DFT results

Formula & Symmetry & Theory & C44 [GPa] & Polycrystalline Poisson's ratio ν (Hill average) & Speed of sound (longitudinal, polycrystalline) [km/s] & Shear sound speed (polycrystalline) [km/s] & θ_D^el [K] \\
\hline
Al6Hf2Y & P6/mmm, hexagonal & MACE-MPA-0 (machine-learned potential) & 97.38 & 0.198 & 5.706 & 3.503 & 437.2 \\